Computed values

When diffusion of the pair of substitutional Al and a vacancy on Si sites along the (112)[1-10] symmetric tilt grain boundary in C11b MoSi2 is calculated with r2SCAN meta-GGA (remark: not checked against measurements), the segregation energy from the same defect in bulk MoSi2 (negative if bound) is -1.80 eV.